First-principles data

1. C impurity in a Σ5(001) twist boundary of FCC Cu, segregant areal density 1.56 nm^-2: GGA-PBEsol (remark: the same calculation in r2SCAN missed its lab check) E_seg at the most stable site (reference: most stable site in bulk Cu, negative = bound) -0.91 eV